optB88-vdW run on tetragonal KO2 (I4/mmm) finished: site-resolved spin magnetic moment of O = 0.33 Bohr magnetons
vdW-DF2 run on tetragonal CsO2 (I4/mmm) finished: site-resolved spin magnetic moment of O = 0.31 Bohr magnetons